At the r2SCAN+rVV10 level, Ga and Lu co-doped wurtzite AlN (12.5% and 12.5% of cation sites, respectively) (relaxed lattice parameters and positions (zero stress), one Al$_{36}$Ga$_6$Lu$_6$N$_{48}$ SQS, no configurational averaging) (remark: this method missed its lab check) shows an ion-clamped dielectric constant perpendicular to c of 4.68 and an out-of-plane optical dielectric constant (parallel to c) of 4.85. According to r2SCAN+rVV10, a single Ni adatom on Ni(111) under 1.5% of biaxial tension (remark: not checked against measurements) has a minimum activation energy for surface diffusion by hopping of 0.093 eV. According to transition-state theory on HSE06-D3(BJ)//r2SCAN+rVV10, Mo(CO)6 adsorbed on a full inhibitor layer of butanoic acid (bound by nPrCOOH + OH* → C4H7O2* + H2O; 3.4 per nm²), less one molecule per cell, on amorphous SiO$_2$ surface with an OH density of 4.1 nm⁻² (A = 1.45 nm², P = 10 Pa) (remark: not checked against measurements; one patch of a glass that a learned potential made; the slab has a lower form; with estimated vibrations) has a common logarithm of the fraction of sites occupied by the intact molecule at equilibrium at 250 °C, disregarding reactions of -6.1. According to r2SCAN-D4//ωB97X-D3(BJ), the reaction Rh(O)H(g) → RhO(g) + H(g) (remark: not checked against measurements) has a BDE at 0 K of 2.70 eV. According to ωB97X-D3(BJ), the gas-phase ligand exchange Ir(MeCp)(chd) + Al(CH3)3 → Ir(CH3)(chd) + Al(MeCp)(CH3)2 (chd: 1,3-cyclohexadiene) has an Ir–C bond distance (reacting bond, first reactant) of 2.18 angstrom, a Mayer bond order of the reacting Ir-C bond in the first reactant of 2.12, a Hirshfeld charge of Ir in the first reactant of 0.15 e, an internuclear distance of the reacting Al–C bond in the second reactant of 1.96 angstrom, an Al-C Mayer BO (reacting bond, reactant 2) of 1.05 and a charge on the aluminum centre in the second reactant by Hirshfeld partitioning of 0.59 e. According to rev-vdW-DF2 on r2SCAN+rVV10 geometries, the reaction Hf-O + CH3OH → Hf-OCH3 + H-O of one molecule with one Hf-O bond in HfO$_2$ with an amorphous structure (one typical bond, r = 2.2 Å, θ(Hf–O–Hf) = 103°/144° to it, nearest neighbors of attacked Hf: 8 O, of leaving O: 3 Hf) (remark: barely checked against measurements; a learned potential made the glass; other bonds change too; probably about 0.2 eV too low, to judge by coupled cluster on molecules; the search is unsure in glasses with a metal; the attacked bond doesn't fully break) has a relative TS energy ΔE$_{TS}$ (w.r.t. the gas-phase reactant and guest-free glass) of 4.55 eV. According to r2SCAN-D4//ωB97X-D3(BJ), gas-phase formation of a rearranged NiPr$_2$⁺ ion via e⁻ + AlH$_2$(NiPr$_2$) → AlH$_2$ + NiPr$_2$⁺ + 2e⁻ (remark: not checked against measurements) has a thermodynamic energy threshold E$_{thr}$ at 0 K of 8.94 eV. According to HSE06 on r2SCAN geometries, a Zn atom (neighbours O at 1.90, 1.91, 1.91 and 2.35 Å; nearest metal Ga at 2.87 Å; 2.34 Å from the defect) at interstitial H (charge +1; as a hydroxyl; nearest metals Zn at 2.3 Å, Zn at 2.4 Å, Zn at 2.5 Å, Zn at 2.8 Å and Zn at 3.2 Å) in amorphous Ga-Zn mixed oxide with a molar Ga-to-Zn ratio of 1:1 (remark: such values missed their lab check; a learned potential made the glass) has a QCC C_Q for Zn-67 of 42.6 MHz and a quadrupole asymmetry parameter η of 0.24. According to transition-state theory on ωB97M(2)//PBE0-D3(BJ) with Lindemann falloff, the gas-phase reaction AlH2(CH3CH(CH3)O) → AlH2(CH3) + CH3CHO (remark: the same calculation in ωB97M-V missed its lab check on main-group rates; the saddle lies below the separated products) has a log10 k (s⁻¹) at 300 °C in 100 Pa N$_2$ of -2.1. According to r2SCAN+rVV10//rev-vdW-DF2, CHOH* dissociation to COH* + H* on the Ti$_5$Si$_3$(0001) surface exposing both Si and Ti (remark: the same calculation in rev-vdW-DF2 missed its lab check; run without spin, with rev-vdW-DF2's change with spin added; the program warned about an electronic state; the saddle is mainly another motion than the bond's breaking) has an energy barrier for the surface reaction from the adsorbed initial state of 0.92 eV. At the r2SCAN-D4//ωB97X-D3(BJ) level, the reactant complex of the gas-phase ligand exchange Ru(CH3)Cp(CO)2 + AlH3 → RuHCp(CO)2 + AlH2(CH3) (spin-zero state) (remark: not checked against measurements) shows an enthalpy minus the summed enthalpies of the isolated reactants, all at 298 K of -24.9 kJ mol⁻¹. At the ωB97M-V//r2SCAN+rVV10 level, tricarbonyl(2,3-dimethylbutadiene)ruthenium adsorbed on AlN(0001) fully covered by NH$_2$ and NH$_3$ in a 3:1 ratio, one per top Al site (1.00 nm² periodic slab model) (remark: not checked against measurements; the polar slab has an unscreened field) shows an adsorption energy for molecular (undissociated) adsorption, negative if favorable of -0.71 eV. At the r2SCAN+rVV10 level, an isolated slab with 5 metal-atom layers built from bulk P42/nmc Hf$_{0.5}$Zr$_{0.5}$O$_2$ in the (101) orientation (indexed using lattice parameters 3.6, 3.6 and 5.2 Å, Hf planes alternating with Zr planes, 4 O-to-NH exchange(s) per 45 Å² on each of the two surfaces) (remark: not checked against measurements; sensitive to the arrangement of H) shows a cation layer 1–2 spacing change vs. bulk (layer 1 on the higher-E$_{vac}$ side) of -1.2 %, a cation layer 2–3 spacing change vs. bulk (layer 1 on the higher-E$_{vac}$ side) of -0.1 %, a cation layer 3–4 spacing change vs. bulk (layer 1 on the higher-E$_{vac}$ side) of 1.2 % and a cation layer 4–5 spacing change vs. bulk (layer 1 on the higher-E$_{vac}$ side) of -2.2 %. At the r2SCAN+rVV10 level, tBuCOOH adsorbed on bare Ru(0001) (intact molecule, surface coverage 0.99 nm^-2) shows a shortest O(adsorbate)-Ru(surface) bond length of 2.13 angstrom, a largest C-O bond length change, adsorbed minus free molecule of -0.048 angstrom, a largest O-H bond length change, adsorbed minus free molecule of 0.036 angstrom and a largest change in d(C–C) from the free to the adsorbed molecule of -0.010 angstrom. At the ωB97M-V//ωB97X-D3(BJ) level, the gas-phase addition of SiH$_4$ to MoO$_2$Br$_2$ to form Mo(SiH$_3$O)(OH)Br$_2$ (remark: not checked against measurements) shows a H(products) − H(reactants) at 298 K of -100.4 kJ mol⁻¹, a ΔG$_{rxn}$ (100 °C, 1 bar) of -58.7 kJ mol⁻¹, a ΔG$_{rxn}$ (200 °C, 1 bar) of -46.8 kJ mol⁻¹, a ΔG$_{rxn}$ (300 °C, 1 bar) of -34.9 kJ mol⁻¹ and a ΔG$_{rxn}$ (400 °C, 1 bar) of -23.1 kJ mol⁻¹. According to r2SCAN-D4//ωB97X-D3(BJ), the gas-phase dissociative electron attachment e⁻ + Sn(OtBu)3 → Sn(OtBu)2 + OtBu⁻ (remark: not checked against measurements) has a thermodynamic energy threshold E$_{thr}$ at 0 K of -0.20 eV.